DFT results

(10-10) surface of AlN with one NH₂ bonded to each outermost aluminum atom and one H to each outermost nitrogen atom, etch step *Al + *NH2 + HF(g) + HF(g) → *Al-F + HF(g) + NH3(g) (HF turning NH2 into NH3, with a second HF as the proton's relay), 0.93 nm² cell by rev-vdW-DF2//r²SCAN+rVV10 (remark: not checked against measurements) -> energy of reaction for infinitely separated reactants and products -1.37 eV, final-state energy relative to the separated reactants (products still adsorbed) -1.37 eV, energy cost of releasing both volatile products from the surface into the gas phase 0.00 eV
dissociation of adsorbed H₂ into 2 adsorbed H atoms on Mo(321) at a Si precoverage of 16.2 nm⁻², 1.11 nm² cell by rev-vdW-DF2 (remark: not checked against measurements) -> ΔrE for separately adsorbed species -0.26 eV
methyl-terminated amorphous SiO₂ with residual OH (2.8 Si-CH₃ and 1.4 OH per nm²), a model of SiOCH, reaction O-H* + HfCp(NMe2)3 → O-Hf(NMe2)3* + CpH (HfCp(NMe2)3 = (cyclopentadienyl)tris(dimethylamido)hafnium), 1.45 nm² cell by HSE06-D3(BJ)//r²SCAN+rVV10 (remark: not checked against measurements; one patch of a glass that a learned potential made; the gaseous product is hardly bound there; the slab may have a lower form) -> E(adsorbed products) − E(separated reactants) -0.56 eV
cyclo[CH₂CH₂CH₂CH₂CH₂]* → cyclo[CH₂CH₂CH₂CH₂CH]* + H* on CsCl-type RuSi(110) with mixed Ru/Si termination by r²SCAN+rVV10//rev-vdW-DF2 (remark: not checked against measurements) -> ΔrE for separately adsorbed species 0.65 eV
the reaction CHCHCH* → CHCCH* + H* on Si-terminated hexagonal MoSi2(10-11) by rev-vdW-DF2 (remark: not checked against measurements) -> ΔrE for separately adsorbed species 0.21 eV
otherwise clean Si(001)-2×1, reaction H* + H* → H2(g) (recombinative desorption) at the two atoms of one dimer (Si-H and Ge-H), 2.36 nm² cell by r²SCAN+rVV10 (remark: not checked against measurements; other bonds change too; the surface rearranged as it relaxed) -> E_rxn to fully separated products 1.66 eV, surface reaction energy excluding product desorption 1.59 eV, energy cost of desorbing the gaseous product from the surface 0.07 eV
Ir(111) surface, no adsorbates or surface termination groups, reaction B2H6 → H* + B2H5* (dissociative adsorption), 1.02 nm² cell by rev-vdW-DF2//r²SCAN+rVV10 (remark: not checked against measurements; other bonds change too) -> reaction energy ΔE, separated reactants → product -2.66 eV
elementary step SiBr₃I* → SiBr₃* + I* over the silicon-terminated (021) facet of C49-phase TiSi₂ (axis convention a < c < b) by RPBE//rev-vdW-DF2 (remark: not checked against measurements) -> ΔrE for separately adsorbed species -1.05 eV
the reaction CH2CHCO* → CH2CCO* + H* on Rh(111) by RPBE//rev-vdW-DF2 (remark: not checked against measurements) -> ΔrE for separately adsorbed species 0.10 eV
reaction Ru(hfac)2(CO)* → Ru(hfac)2* + CO* on Ru(0001), hfac: hexafluoroacetylacetonate by optB88-vdW//rev-vdW-DF2 (remark: this method puts whole depositions too far uphill) -> ΔrE for separately adsorbed species -0.26 eV
the reaction H2O* → OH* + H* on Pt(111) by optB88-vdW//rev-vdW-DF2 (remark: not checked against measurements) -> ΔrE for separately adsorbed species 0.66 eV
reaction W((CH3)3CN)2(N(CH3)2)2* → W((CH3)3CN)2(CH3NCH2)(N(CH3)2)* + H* on Si-terminated tetragonal WSi2(112) by rev-vdW-DF2 (remark: this method puts whole depositions too far uphill) -> ΔrE for separately adsorbed species -0.39 eV
reaction cyclo[CH2CH2CH2CH2CH2CH]* → cyclo[CH2CH2CH2CH2CHCH]* + H* on Mo/N-terminated β-Mo2N(001) by optB88-vdW//rev-vdW-DF2 (remark: not checked against measurements) -> ΔrE for separately adsorbed species 0.00 eV
reaction Sc(acac)3* → Sc(acac)2* + acac* on Al/Sc-terminated Al3Sc(111), acac: acetylacetonate by rev-vdW-DF2 (remark: this method puts whole depositions too far uphill) -> ΔrE for separately adsorbed species 0.02 eV
amorphous Al₂O₃ surface with an F coverage of 7.2 nm⁻², ligand transfer F* + Si(CH3)4 → CH3* + SiF(CH3)3, which hands CH3 to a top Al atom (originally bonded to 2 O and 2 F), 1.11 nm² cell by r²SCAN+rVV10 (remark: not checked against measurements; one patch of a glass that a learned potential made; the product has a lower form; the surface is metastable, as it has a lower form) -> reaction energy at infinite separation of both reactants and products 0.61 eV, desorption energy of the gaseous reaction product 0.69 eV
dissociation step *CH₂C → *CH₂ + *C on the Al-terminated (110) facet of Al₃Ta by RPBE//rev-vdW-DF2 (remark: not checked against measurements) -> ΔrE for separately adsorbed species 0.88 eV
elementary step AlHCl* + * → AlH* + Cl* on W(110) by rev-vdW-DF2 (remark: this method puts whole depositions too far uphill) -> ΔrE for separately adsorbed species 0.02 eV
reaction Ni(CH2CHCH2)(Cp)* → Ni(cyclo[CCHCHCHCH])(CH2CHCH2)* + H* on Al/Ni-terminated NiAl(110) precovered with 3.2 I per nm², 0.94 nm² cell by RPBE//rev-vdW-DF2 (remark: this method puts whole depositions too far uphill; the layer rearranges into a higher form than its reference, and a lower one may exist) -> ΔrE for separately adsorbed species 0.81 eV
H₂* dissociation into 2 H* on the Ni/Si-terminated NiSi(111) surface by r²SCAN+rVV10//rev-vdW-DF2 (remark: not checked against measurements) -> ΔrE for separately adsorbed species -1.43 eV
SiBCN glass (H atomic fraction 8%, model stoichiometry Si₂₈B₂₄N₅₄C₈H₁₀), reaction Si-C + HBr → Si-Br + H-C of one molecule with one Si-C bond, at one 1.96 Å bond picked as typical, with the attacked Si bonded to 3 N and 1 C, and the leaving C to 1 B and 3 Si at angles of 80°, 108° and 134° to the bond by r²SCAN on r²SCAN+rVV10 geometries (remark: the same calculation in r2SCAN+rVV10 missed its lab check on reaction energies; the glass is a bond-switching model; other bonds change too; this glass's gap and easiest reactions may be those of defects; the molecule splits at another bond first) -> energy change on reaction, starting from the free gas and the gas-free glass (negative when favoured) -1.27 eV
ligand dissociation on Al/Ir-terminated IrAl(110) (*Ir(cyclo[CCHCHCHCH])(CO)₂ → *Ir(CO)₂ + *cyclo[CCHCHCHCH]) by optB88-vdW//rev-vdW-DF2 (remark: this method puts whole depositions too far uphill) -> ΔrE for separately adsorbed species 0.42 eV
SiClI₃* → SiI₃* + Cl* on the Si-terminated Mo₃Si(110) surface by r²SCAN+rVV10//rev-vdW-DF2 (remark: not checked against measurements) -> ΔrE for separately adsorbed species -0.20 eV
a-Si₃N₄ with 4.3 NH₂/nm² and 4.3 NH/nm², reaction C5H9O2* + H2O → tBuCOOH + OH* at a full inhibitor layer of pivalic acid (bound by tBuCOOH + NH2* → C5H9O2* + NH3; 3.4 per nm²), 1.16 nm² cell by r²SCAN+rVV10 (remark: this method missed its lab check on layers' densities and losses; its edge-sharing tetrahedra may be unusually reactive; one patch of a glass that a learned potential made; the slab has a lower form) -> E(adsorbed products) − E(separated reactants) -0.92 eV, reaction energy including product desorption, relative to the separated reactants 0.04 eV, reaction energy for desorption of the gaseous product 0.96 eV
porous organosilicate glass (SiCOH) with two methyl groups to three Si (modelled as Si27C18O45H54), reaction Si-CH3 + HCl → Si-Cl + CH4 of one molecule with one Si-CH3 bond, at one 1.84 Å bond picked for a low transition state, with the attacked Si bonded to O at 1.62, O at 1.62, O at 1.63 and C at 1.84 Å, and the leaving C to 3 H and 1 Si at angles of 111°, 111° and 112° to the bond by r²SCAN+rVV10 (remark: this method missed its lab check on reaction energies; the glass is a bond-switching model) -> reaction energy E_rxn (w.r.t. the isolated molecule and bare glass, by-product outgassed, negative if downhill) -1.08 eV